{"compound": "AgCu₂Al", "space_group": "No. 216", "method": "PBE", "cell volume per atom [Å³/atom]": 14.1}
{"compound": "L10 AuAg", "system": "+1% equibiaxial strain in (100)", "method": "SevenNet-l3i5 (machine-learned potential)", "remark": "without LO-TO splitting", "ω_max(Γ) [1/cm]": 146}
{"compound": "WMo", "space_group": "Cmmm", "system": "+2% biaxial strain in the (100) plane, other dimensions held", "method": "PBE", "lowest zone-centre optic mode frequency (negative when imaginary) [1/cm]": 125.5}
{"compound": "ZrPtS₄", "space_group": "No. 156", "method": "PBE+D3(BJ)", "K_0 [GPa]": 46}